crystal  system  theory  average bond length between the Sb adatom and the host atoms [Å]  average bond length between Sb in the topmost layer and the host atoms [Å]
clean Si(001)-2×1 at an in-plane strain of +1.5%  reaction Sb (adatom) + Si (top layer) → Sb (top layer) + Si (adatom) (incorporation of an adatom), 2.44 nm² cell  r2SCAN+rVV10  2.58  2.62